Computed values

V4GaGe (P4/mmm) by HISS -> theoretical energy gap 0.00 eV